Computed values

Crystal, Symmetry, Theory, Volume [Å³ per atom]
hexagonal La3Rh2In3, No. 189, vdW-DF3-opt1, 25.0
monoclinic TaW2Mo4, No. 8, EAM (force field), 16.1
orthorhombic Cd2GePbAs4, No. 42, DFT-r2SCAN, 27.6
tetragonal MgNi4Ag4, No. 139, BEEF-vdW, 15.0